Computed values

According to r²SCAN, C in Fd-3m (under a constant hydrostatic pressure of 4 GPa, in tension along [100], other stresses relaxed, stress and strain counted from the hydrostatic state) has a transverse strain ε_[010] under an applied tensile strain of 1% of -0.1 %, a transverse strain ε_[010] under an applied tensile strain of 2.5% of -0.2 %, a transverse strain ε_[010] under an applied tensile strain of 5% of -0.4 %, a transverse strain ε_[010] under an applied tensile strain of 7.5% of -0.5 %, a transverse strain ε_[010] under an applied tensile strain of 10% of -0.6 % and a transverse strain ε_[010] under an applied tensile strain of 12.5% of -0.5 %. At the r²SCAN level, an O atom (bonded to 1 In and 2 Ga; 3.39 Å from the defect) at interstitial H (charge -1; as H on metal; nearest metals Ga at 1.6 Å, Zn at 2.5 Å, Zn at 2.8 Å, Ga at 3.1 Å and Ga at 3.2 Å) in amorphous InGaZnO4 cooled from the melt at 270 K/ps (remark: such values missed their lab check; a learned potential made the glass; usually not the lowest form at this charge) shows a ¹⁷O quadrupolar coupling constant C_Q of 4.80 MHz and a ηQ of 0.67. At the transition-state theory on CCSD(T)//PBE0-D3(BJ) level, the gas-phase reaction MoO2Cl2 + SiH4 → MoO2HCl + SiH3Cl (remark: not checked against measurements) shows a common logarithm of the pseudo-unimolecular rate constant in s⁻¹ at 200 °C with the co-reactant at 100 Pa of -8.9, a common logarithm of the pseudo-unimolecular rate constant in s⁻¹ at 300 °C with the co-reactant at 100 Pa of -6.8 and a common logarithm of the pseudo-unimolecular rate constant in s⁻¹ at 400 °C with the co-reactant at 100 Pa of -5.4. At the scalar-relativistic Hartree-Fock level, an isolated pair of neutral P and Lu atoms (lowest electronic state found, head-on collision, by centre-of-mass energy) (remark: not checked against measurements) shows a minimum approach distance at an energy of 1 eV of 1.965 Å, a minimum approach distance at an energy of 3 eV of 1.843 Å, a minimum approach distance at an energy of 10 eV of 1.610 Å, a minimum approach distance at an energy of 30 eV of 1.337 Å, a minimum approach distance at an energy of 100 eV of 1.050 Å and a minimum approach distance at an energy of 300 eV of 0.801 Å.